rhombohedral Sb [R-3m, No. 166], +2% equibiaxial strain in (0001)
functional: vdW-DF-cx
remark: doubtful: the k-mesh, or the interpolation on it, may be too coarse
density of states within about 0.2 eV of the Fermi level: 0.062 states/eV per atom

zinc-blende BeS, ε_[111] = +2.4%, uniaxial
functional: PET-MAD-S 1.6 (machine-learned potential)
volume: 15 Å³ per atom